DFT results

Formula; Symmetry; Case; Theory; Result
MnSe2O5(001) surface; C2/c, monoclinic; 12.7 Å film; DFT-LDA; E_vac − E_CBM 3.42 eV
NaLuPo2; R-3m; (11-20) surface, 6.6 Å film; HSE; E_vac − E_CBM 3.29 eV
CaMg3O8; R-3; -; TASK; effective mass of electrons 1.97 m_e
ordered ReS0.5Te1.5; P-1, triclinic; sheet, 2 layers; r²SCAN+D3(BJ); energy of cleavage 0.44 J m-2